Relaxed structures from a DFT study of C on Si's site near the interface of nitrided SiO2 on the polar faces of 4H-SiC

They can include metastable forms and reference structures, such as a clean host or a free molecule. Learned potentials proposed many of the starting structures, and made any amorphous part.

A periodic cell (C167H6N26O124Si243, charge +1, net moment 1 μB), relaxed in HSE06:
566
Lattice="10.6704 11.089 0 -11.524 11.089 0 -0.4669 -0.38 26.8402" pbc="T T T"
C -3.543 11.739 0.576
C 7.561 11.772 0.562
C 3.263 7.273 0.698
C 0.195 7.927 0.695
C 1.609 13.097 0.721
C -9.48 13.164 0.746
C -5.278 17.529 0.746
C 2.853 18.374 0.707
C -0.97 2.942 0.831
C -4.759 6.501 0.772
N 8.121 8.616 0.821
C -1.405 13.955 0.814
C 0.825 16.022 0.817
C 1.203 5.052 0.888
N -2.723 8.765 0.923
N -5.676 9.556 0.913
N 5.333 9.559 0.892
N -0.559 10.937 0.925
N 4.574 12.454 0.949
N -1.854 5.814 1.037
N 2.427 10.226 0.964
N -8.556 10.324 1.001
N -6.502 12.467 0.967
N -4.462 14.642 0.99
N 6.669 14.687 0.999
N -7.358 15.349 0.996
N 3.772 15.359 0.989
N -2.374 16.756 0.989
C -2.285 20.211 1.074
N -0.877 22.129 1.105
Si -0.626 17.178 1.167
Si -6.066 7.845 1.308
Si 4.983 7.825 1.309
Si 1.973 8.529 1.348
Si -1.054 9.262 1.324
Si -3.984 9.982 1.3
Si 6.957 10.065 1.297
Si -1.802 12.172 1.336
Si 2.929 5.504 1.446
Si -3.054 7.064 1.432
Si -8.979 8.651 1.423
Si -6.896 10.778 1.421
Si 4.086 10.758 1.39
Si 1.137 11.385 1.381
Si 9.297 12.261 1.368
Si -4.841 12.954 1.385
Si 6.242 12.996 1.377
Si -7.76 13.669 1.401
Si 3.327 13.667 1.378
Si 0.344 14.343 1.427
Si -2.789 15.108 1.447
Si -5.722 15.809 1.448
Si 2.513 16.583 1.422
Si -3.582 17.925 1.403
Si 0.768 3.333 1.456
Si -2.326 4.137 1.463
Si -0.168 6.24 1.49
Si -9.845 11.462 1.451
Si 5.413 15.859 1.46
C -1.401 20.947 1.703
C -0.535 17.453 3.09
C -6.096 7.771 3.22
C 4.987 7.77 3.209
C 1.989 8.489 3.243
C -0.969 9.226 3.232
C -3.957 10.019 3.22
C 7.133 10.028 3.185
C -1.839 12.205 3.235
C -3.542 18.153 3.236
C -1.364 20.494 3.191
C 0.752 3.34 3.318
C -2.27 4.095 3.325
C 2.883 5.562 3.31
C -0.12 6.284 3.338
C -3.118 7.052 3.303
C -6.917 10.743 3.302
C 4.13 10.733 3.268
C -9.891 11.503 3.317
C 1.146 11.463 3.266
C 9.249 12.259 3.253
C -4.798 12.936 3.274
C 6.279 12.946 3.261
C -7.793 13.685 3.291
C 3.28 13.679 3.269
C 0.317 14.419 3.284
C -2.695 15.154 3.302
C -5.662 15.915 3.308
C 5.425 15.915 3.32
C 2.451 16.655 3.283
C 1.615 19.63 3.289
Si -0.973 15.683 3.843
Si 1.166 17.899 3.848
Si -1.806 18.679 3.784
Si 0.314 1.623 3.921
Si 2.462 3.83 3.937
Si -0.55 4.564 3.945
Si -3.546 5.332 3.944
Si 4.583 6.057 3.918
Si 1.589 6.783 3.927
Si -1.407 7.532 3.928
Si -4.391 8.292 3.887
Si 6.69 8.295 3.855
Si -7.344 9.02 3.912
Si 3.699 9.004 3.879
Si 0.719 9.733 3.891
Si -2.251 10.473 3.873
Si 8.819 10.553 3.892
Si -5.219 11.227 3.922
Si 5.833 11.237 3.895
Si -8.191 11.974 3.948
Si 2.849 11.961 3.908
Si -0.133 12.691 3.898
Si -3.105 13.426 3.917
Si 7.968 13.465 3.92
Si -6.08 14.176 3.922
Si 4.99 14.181 3.913
Si 2.022 14.922 3.909
Si -3.958 16.405 3.92
Si 4.153 17.154 3.913
Si 0.356 20.874 3.917
C -0.968 15.694 5.74
C -1.821 18.658 5.701
C 0.303 1.615 5.802
C 2.454 3.837 5.814
C -0.548 4.571 5.819
C -3.543 5.328 5.818
C 4.585 6.066 5.798
C 1.59 6.792 5.811
C -1.408 7.537 5.809
C -4.398 8.283 5.789
C 6.699 8.289 5.755
C -7.369 9.014 5.805
C 3.711 9.005 5.779
C 0.729 9.737 5.783
C -2.254 10.478 5.772
C 8.828 10.499 5.771
C -5.232 11.231 5.812
C 5.847 11.229 5.786
C -8.214 11.971 5.826
C 2.86 11.966 5.795
C -0.127 12.704 5.781
C -3.102 13.444 5.798
C 7.981 13.449 5.803
C -6.079 14.188 5.804
C 5.002 14.185 5.796
C 2.021 14.93 5.787
C -3.959 16.426 5.79
C 4.151 17.158 5.796
C 1.155 17.89 5.752
C 0.308 20.842 5.789
Si 0.74 3.343 6.426
Si -2.265 4.092 6.422
Si 2.88 5.567 6.426
Si -0.126 6.306 6.424
Si -3.116 7.051 6.434
Si -6.095 7.784 6.435
Si 4.997 7.787 6.417
Si 2.008 8.514 6.432
Si -0.976 9.257 6.425
Si -3.959 9.998 6.426
Si 7.124 10.004 6.413
Si -6.938 10.735 6.444
Si 4.136 10.732 6.418
Si -9.931 11.474 6.42
Si 1.152 11.463 6.404
Si -1.829 12.199 6.404
Si 9.263 12.215 6.413
Si -4.805 12.954 6.434
Si 6.276 12.955 6.426
Si -7.783 13.699 6.434
Si 3.297 13.695 6.412
Si 0.307 14.441 6.385
Si -2.677 15.186 6.385
Si -5.663 15.92 6.425
Si 5.421 15.917 6.428
Si 2.443 16.661 6.399
Si -0.552 17.417 6.368
Si -3.529 18.154 6.384
Si 1.589 19.605 6.418
Si -1.403 20.361 6.399
C -1.407 1.111 8.282
C 0.741 3.343 8.301
C -2.269 4.094 8.288
C -5.251 4.826 8.312
C 2.885 5.568 8.299
C -0.129 6.312 8.295
C -3.113 7.047 8.321
C -6.1 7.779 8.319
C 4.998 7.784 8.304
C -9.089 8.514 8.313
C 2.009 8.515 8.325
C -0.974 9.262 8.313
C -3.965 9.996 8.313
C 7.126 10 8.299
C -6.95 10.732 8.329
C 4.139 10.732 8.309
C -9.934 11.46 8.29
C 1.157 11.459 8.278
C -1.831 12.196 8.277
C -4.811 12.958 8.316
C 6.277 12.955 8.309
C -7.782 13.701 8.304
C 3.304 13.7 8.286
C 0.305 14.439 8.268
C -2.687 15.189 8.258
C -5.667 15.919 8.307
C 2.448 16.661 8.278
C -0.562 17.413 8.251
C -3.531 18.146 8.282
C -1.404 20.355 8.29
Si -1.002 2.845 8.874
Si -3.967 3.598 8.94
Si 1.17 5.102 8.897
Si -1.826 5.809 8.942
Si -2.68 8.774 8.949
Si 8.416 8.779 8.93
Si 5.42 9.5 8.946
Si -11.638 10.989 8.935
Si -0.541 10.987 8.938
Si -3.532 11.721 8.941
Si 7.559 11.724 8.936
Si 4.567 12.461 8.939
Si -9.482 13.174 8.897
Si 1.605 13.176 8.876
Si -1.429 13.934 8.855
Si -4.383 14.69 8.931
Si 3.713 15.424 8.943
Si 0.733 16.196 8.869
Si -2.25 16.904 8.913
Si -5.242 17.645 8.933
Si -0.133 19.117 8.94
Si -4.822 6.548 8.952
Si -7.808 7.283 8.955
Si 3.293 7.285 8.959
Si 0.295 8.025 8.958
Si -5.671 9.496 8.958
Si -8.662 10.238 8.96
Si 2.43 10.241 8.955
Si -6.52 12.462 8.951
Si -7.371 15.425 8.955
C -1.01 2.839 10.717
C 1.617 13.163 10.735
C -1.438 13.93 10.701
C 0.736 16.205 10.731
C -3.959 3.601 10.829
C 1.171 5.113 10.754
C -1.822 5.804 10.838
C -4.82 6.547 10.842
C -2.68 8.782 10.837
C 5.414 9.489 10.841
C -11.631 10.995 10.836
C -0.534 10.996 10.838
C -3.533 11.726 10.832
C 7.562 11.727 10.828
C -6.528 12.46 10.839
C 4.564 12.46 10.829
C -9.474 13.16 10.752
C -4.38 14.693 10.822
C 3.718 15.424 10.849
C -2.249 16.897 10.816
C -5.242 17.641 10.828
C -0.147 19.111 10.847
C -3.107 19.874 10.822
C -7.817 7.274 10.858
C 3.284 7.275 10.861
C 0.282 8.021 10.862
C -5.68 9.485 10.852
C -8.672 10.231 10.866
C 2.423 10.234 10.862
C -7.371 15.424 10.858
Si 0.735 3.339 11.145
Si 0.305 14.432 11.131
Si -1.387 1.147 11.436
Si -2.231 4.067 11.44
Si -3.105 7.051 11.438
Si 7.12 10.004 11.449
Si -1.813 12.239 11.432
Si -4.82 12.969 11.44
Si 6.272 12.966 11.438
Si -2.654 15.16 11.428
Si -3.529 18.142 11.427
Si -5.234 4.825 11.478
Si 2.849 5.546 11.493
Si -0.118 6.28 11.493
Si -6.111 7.753 11.495
Si 4.99 7.756 11.49
Si -9.113 8.497 11.484
Si 1.987 8.5 11.486
Si -0.977 9.285 11.477
Si -3.975 10.003 11.457
Si -6.955 10.729 11.464
Si 4.139 10.731 11.458
Si -9.932 11.487 11.504
Si 1.163 11.49 11.498
Si -7.815 13.695 11.466
Si 3.275 13.695 11.454
Si -5.652 15.918 11.475
Si 2.415 16.635 11.484
Si -0.547 17.371 11.479
Si -1.405 20.373 11.471
C 0.735 3.333 12.867
C 0.308 14.424 12.854
C -1.37 1.174 13.331
C -3.099 7.062 13.298
C -3.987 10.014 13.339
C 7.109 10.013 13.332
C 4.136 10.715 13.345
C -1.796 12.266 13.327
C -4.838 12.98 13.306
C 6.256 12.976 13.304
C -2.618 15.144 13.344
C -3.522 18.152 13.29
C -2.194 4.052 13.354
C -5.193 4.833 13.39
C 2.826 5.506 13.428
C -0.127 6.255 13.442
C -6.13 7.723 13.414
C 4.97 7.724 13.41
C -9.132 8.485 13.368
C 1.968 8.488 13.368
C -0.986 9.317 13.383
C -6.96 10.714 13.351
C -7.835 13.707 13.37
C 3.259 13.705 13.36
C -5.614 15.926 13.389
C 2.394 16.594 13.42
C -0.556 17.345 13.432
C -1.413 20.404 13.38
C -9.933 11.509 13.489
C 1.164 11.511 13.482
Si 0.358 1.844 13.889
Si -2.692 2.36 13.921
Si 2.211 3.74 13.883
Si -0.373 4.385 13.896
Si -3.434 5.334 13.919
Si -7.416 8.984 13.927
Si 3.683 8.985 13.925
Si -2.294 10.561 13.941
Si 8.801 10.558 13.939
Si -5.268 11.256 13.942
Si 5.826 11.253 13.938
Si -0.068 12.935 13.88
Si -3.116 13.453 13.918
Si 1.782 14.829 13.873
Si -0.799 15.475 13.884
Si -3.855 16.425 13.916
Si -1.42 7.587 13.953
Si -4.398 8.268 13.967
Si 6.701 8.267 13.96
Si -8.189 11.982 14.002
Si 2.906 11.982 13.995
Si -6.101 14.222 13.988
Si 4.992 14.218 13.985
Si -1.846 18.674 13.954
Si -6.549 5.961 14.052
Si 4.555 5.964 14.055
Si 1.567 6.737 14.082
Si -10.38 9.745 14.064
Si 0.717 9.748 14.063
Si 1.137 17.822 14.082
C 0.734 3.301 15.179
C 0.307 14.393 15.167
H -4.385 8.264 15.446
H 6.719 8.263 15.44
O -3.139 5.458 15.529
O -7.617 8.939 15.548
O 3.483 8.943 15.546
O -3.555 16.547 15.527
O -2.712 2.19 15.559
O 8.544 10.741 15.572
O -2.547 10.75 15.573
O -7.883 12.064 15.623
O 3.209 12.062 15.618
O -3.134 13.287 15.557
O 4.556 5.674 15.694
N -1.593 7.781 15.663
N -5.222 11.509 15.682
N 5.868 11.503 15.679
N -6.149 14.197 15.748
N 4.941 14.192 15.744
O 4.114 16.757 15.69
N -2.017 18.866 15.667
N 0.733 9.431 15.806
N 0.308 20.515 15.808
N 1.633 6.802 15.86
N 1.2 17.883 15.863
Si 7.488 11.845 16.184
Si -3.602 11.854 16.186
H 0.718 3.272 16.267
Si -8.971 8.436 16.284
Si 2.127 8.445 16.285
Si -6.467 12.56 16.285
Si 4.623 12.556 16.283
H 0.29 14.365 16.255
Si -2.106 6.323 16.423
Si -2.527 17.408 16.431
O -0.734 5.45 16.685
Si -0.619 8.778 16.689
Si -6.507 15.584 16.735
Si 4.58 15.579 16.729
O -1.156 16.535 16.703
Si -1.044 19.866 16.694
Si 0.609 6.263 17.172
Si 0.185 17.35 17.191
O -4.973 5.167 17.699
O -2.87 6.763 17.746
O 0.029 7.688 17.715
O -5.395 16.259 17.714
O -0.399 18.778 17.723
O -8.523 8.428 17.813
O 2.575 8.453 17.813
O -1.326 9.694 17.817
O -3.613 11.962 17.765
O 7.476 11.954 17.763
O -7.594 15.016 17.84
O 3.495 15.014 17.838
O -3.292 17.842 17.756
O -1.738 20.793 17.823
O -6.621 12.604 17.9
O 4.468 12.603 17.899
Si -4.219 6.339 18.511
Si -4.638 17.425 18.531
O 1.146 5.656 18.6
O 0.72 16.755 18.631
O -5.14 7.662 18.671
O 5.975 7.664 18.702
O 0.279 0.664 18.845
O -0.14 11.733 18.823
Si -7.523 13.669 18.752
Si 3.565 13.668 18.752
O -9.004 13.071 18.968
O 2.084 13.07 18.971
Si -1.084 10.467 19.209
Si -1.512 21.567 19.217
O -5.064 10.324 19.303
O 6.025 10.327 19.316
Si -3.902 11.461 19.263
Si 7.188 11.461 19.262
Si -8.636 8.851 19.351
Si 2.464 8.852 19.357
O -9.035 10.415 19.378
O 2.078 10.419 19.412
Si -9.8 11.827 19.576
Si 1.29 11.824 19.579
Si -5.564 8.824 19.715
Si 5.535 8.827 19.738
O -2.522 10.834 19.773
O 8.567 10.831 19.771
O -3.661 5.8 19.921
O -4.086 16.888 19.948
Si 0.674 6.37 20.019
O -7.152 8.77 19.968
O 3.946 8.755 19.978
Si 0.233 17.476 20.047
O -0.962 6.202 20.124
O 1.428 7.826 20.082
O -4.114 12.796 20.143
O 6.977 12.801 20.136
O -1.403 17.292 20.109
O 1.001 18.925 20.095
O -6.894 13.862 20.22
O 4.184 13.868 20.224
O -0.382 9.808 20.552
O -0.816 20.913 20.569
Si -2.301 5.5 20.743
O -2.182 3.872 20.848
Si -2.72 16.581 20.758
O -2.606 14.953 20.871
O -4.881 8.427 21.117
O 6.212 8.453 21.15
O -10.095 11.949 21.179
O 0.962 11.957 21.175
Si -3.193 2.696 21.329
Si -3.61 13.766 21.348
O 1.179 5.652 21.388
O 0.673 16.802 21.465
Si -6.398 13.674 21.74
Si 4.692 13.692 21.741
Si -10.896 10.685 21.833
Si 0.195 10.668 21.824
O -4.981 14.443 21.907
O 6.109 14.464 21.888
O -3.517 10.393 22.148
O -2.547 6.09 22.22
O 7.627 10.399 22.163
O -6.084 12.14 22.175
O 5.014 12.157 22.174
O -2.915 17.179 22.244
O -2.477 1.83 22.503
Si -4.508 9.173 22.479
Si 6.624 9.193 22.504
O -2.889 12.887 22.509
O -7.546 14.178 22.743
O -0.571 0.08 22.778
O -9.871 9.906 22.821
O 1.259 9.907 22.785
O -1.017 11.098 22.777
O 3.559 14.196 22.763
Si 1.28 5.755 22.99
Si -2.573 11.374 23
Si 8.541 11.419 23
Si 0.853 16.882 23.062
O -5.812 9.766 23.22
O 5.353 9.809 23.279
O -3.779 8.129 23.427
O 7.358 8.136 23.436
O 1.825 4.342 23.521
Si -3.381 6.581 23.488
O 2.332 6.886 23.453
Si -6.261 11.278 23.53
Si 4.863 11.316 23.544
O 1.403 15.45 23.532
Si -3.766 17.678 23.5
O 1.938 18.002 23.471
O -4.716 5.687 23.696
O -5.096 16.774 23.69
O -0.1 6.094 23.751
O -7.822 11.289 23.858
O 3.304 11.279 23.874
Si 3.176 3.638 24.017
Si 2.747 14.738 24.036
O -0.452 17.231 23.956
Si 2.039 10.332 24.143
Si -9.082 10.351 24.168
O -2.928 11.025 24.563
O 8.188 11.101 24.572
O 4.58 7.292 24.663
O 4.193 4.661 24.752
Si 5.285 5.84 24.807
O -2.465 6.524 24.8
O -6.517 7.306 24.753
Si -8.11 7.526 24.819
Si 2.985 7.497 24.784
O -5.414 11.852 24.807
O 5.707 11.952 24.799
O 3.748 15.761 24.792
O -2.866 17.635 24.829
Si -5.815 5.845 24.855
O 2.563 9.028 24.916
O -8.547 9.055 24.945
Si -0.981 6.041 25.104
O 1.098 11.185 25.129
O -8.88 13.619 25.072
O 2.194 13.612 25.064
O -10.016 11.218 25.158
O -0.497 13.162 25.234
Si -1.454 16.998 25.198
O -0.049 2.157 25.259
O -2.822 2.357 25.383
O -3.296 13.345 25.38
O -1.66 15.411 25.397
O -1.127 4.464 25.494
Si -3.952 11.848 25.527
Si 7.171 11.952 25.514
Si 1.435 1.651 25.704
Si 0.999 12.698 25.683
Si -1.829 13.873 25.828
Si -1.362 2.909 25.851
O 2.545 6.693 26.134
O -0.307 7.127 26.142
O -4.99 5.837 26.238
O -5.449 16.941 26.214
O 2.064 17.826 26.157
H 0.776 4.677 26.639
H 0.456 15.588 26.569
O -0.99 17.707 26.615
